Simulation summary

Q: What does PBEsol give for a C dopant on an O site (site 1 of 2) in Mg₂SiO₄ (P3̄m1) (substituted fraction x = 1/24)?
A: The computed electronic gap between occupied and empty levels is 1.726 eV.

Q: What does GAM give for the (100) surface plane of RhLaGeO (P4/nmm) (8.2 Å thick film)?
A: The electron affinity is 3.46 eV.

Task: estimate the PBEsol result for the (110) surface plane of Al₅Ti₄ (I4/mmm) (12.2 Å thick film).
Answer: density of states within about 0.2 eV of the Fermi energy 0.977 states/eV per atom

Task: estimate the SevenNet-l3i5 (machine-learned potential) result for the (101) surface plane of Zn₄AgSr₅ (P4/mmm) (11.2 Å thick film).
Answer: surface energy per unit area 0.39 J m-2

Task: estimate the rVV10 result for ReMo₄S₈Se₂ (Cm).
Answer: density of states within about 0.4 eV of the Fermi energy 0.491 states/eV per atom, Voigt–Reuss–Hill shear modulus 27.99 GPa, modulus of elasticity (Hill average) 69.45 GPa and Poisson's ratio (Hill) 0.241

Task: estimate the WC result for Se substituting for Sb (site 1 of 4) in Al6NAsSb4 (C2) (1 in 16).
Answer: computed electronic gap between occupied and empty levels 0.000 eV

Task: estimate the r2SCAN+D3(BJ)-ATM+SOC result for a neutral Nb vacancy defect (3-fold site) in WVNb₂C₃ (R3m) (simulation box of 28 atoms).
Answer: density of states within about 0.4 eV of the Fermi energy 0.486 states/eV per atom

Task: estimate the BEEF-vdW result for a Pd dopant on a Co site in CoHfSi (Pnma) (substituted fraction x = 1/8).
Answer: substitution energy 0.12 eV

Task: estimate the SOGGA result for the (001) surface plane of In₄BaGe₂ (P4₂/mnm) (11.2 Å thick film) (remark: doubtful: it includes the strain energy of another functional's geometry).
Answer: surface energy per unit area 0.59 J m-2

Q: What does SG4 give for the (010) surface plane of Hf₂Te₃ (P2₁/m) (9.7 Å thick film)?
A: The density of states within about 0.2 eV of the Fermi energy is 0.438 states/eV per atom.

Q: What does PET-OMat-S (machine-learned potential) give for ordered Sc₀.₂In₀.₆Ga₀.₂N (R3m)?
A: The mean atomic volume is 14.9 Å³ per atom.

Task: estimate the SevenNet-0 (machine-learned potential) result for a neutral Pd vacancy defect in PdBe₁₂ (I4/mmm) (beryllium-rich, 52 atoms/cell).
Answer: formation enthalpy 0.93 eV

Q: What does PBEsol give for Na10LiCuAs4 (P2/m)?
A: The volumetric mass density is 2.720 g/cm³, the mean distance to the closest neighbouring atom is 2.763 Å, the lattice parameter a is 8.703 Å, the cell length b is 5.023 Å, the lattice parameter c is 8.882 Å and the angle β between the conventional lattice vectors a and c is 109.3 degrees.

Task: estimate the revTPSS result for Na substituting for Pb (next to 6 Te) in Pb5STe4 (C2/m) (1 in 15) (remark: doubtful: it includes the strain energy of another functional's geometry).
Answer: substitution energy -0.37 eV

Q: What does r2SCAN+SOC give for a Ga dopant on a Si site (site 1 of 2) in AgLaCaSi₃ (Fmmm) (substituted fraction x = 1/12)?
A: The density of states within about 0.4 eV of the Fermi energy is 0.338 states/eV per atom.

Task: estimate the PBEsol result for a thin film exposing the (100) face of Au₃Mn (thickness ~8 Å, Ag replacing the outermost Au atoms).
Answer: total magnetic moment per atom 1.06 μ_B/atom